indium arsenide (space group F-43m), CTB on (111), rotational twin, 3% compressive strain normal to the plane, including the work against the corresponding constant stress by PBEsol on r²SCAN geometries (remark: not checked against measurements) -> planar fault energy 19.3 mJ/m²
aluminum arsenide (space group F-43m), intrinsic stacking fault (ISF) on (111), p = 2×10²⁰ cm⁻³ by DFT (r2SCAN) (remark: not checked against measurements) -> planar fault energy 25.8 mJ/m²
the intrinsic stacking fault on (111) in a random fcc Al0.917Zn0.083 alloy, without segregation by DFT (r2SCAN) (remark: this method missed its lab check) -> excess energy of the fault per unit area 187 mJ/m²
boron nitride (space group F-43m), antiphase boundary with (110) as its boundary plane, after a lateral shift from the ideal structure by HSE06 on r²SCAN geometries (remark: not checked against measurements) -> planar fault energy 6112 mJ/m²
Sc (space group P63/mmc), extrinsic stacking fault on (0001) by RPBE on r²SCAN geometries (remark: not checked against measurements) -> planar fault energy 255 mJ/m²
zinc sulphide (space group F-43m), antiphase boundary with (110) as its boundary plane, laterally shifted from the ideal geometry, n = 2×10²⁰ cm⁻³ by PBEsol on r²SCAN geometries (remark: not checked against measurements) -> planar fault energy 2267 mJ/m²
beryllium selenide (space group F-43m), CTB on (111), rotational twin by HSE06 on r²SCAN geometries (remark: not checked against measurements) -> planar fault energy 16.6 mJ/m²
Re (space group P63/mmc), inclusion of four cubically stacked layers on (0001), both faces together by PBEsol on r²SCAN geometries (remark: not checked against measurements) -> planar fault energy 521 mJ/m²
aluminum nitride (space group F-43m), shifted (110) APB, after a lateral shift from the ideal structure by LDA on r²SCAN geometries (remark: not checked against measurements) -> planar fault energy 1178 mJ/m²
indium phosphide (space group P6₃mc), cubic stacking band of 4 layers on (0001), for the two interfaces together by DFT (r2SCAN) (remark: not checked against measurements) -> planar fault energy -42.2 mJ/m², unrelaxed fault energy -41.4 mJ/m²
ruthenium (space group P6₃/mmc), CTB on (10-12) by PBEsol on r²SCAN geometries (remark: not checked against measurements) -> planar fault energy 1028 mJ/m²
gallium arsenide (space group F-43m), antiphase boundary with (110) as its boundary plane, after a lateral shift from the ideal structure by PBEsol on r²SCAN geometries (remark: not checked against measurements) -> planar fault energy 421 mJ/m²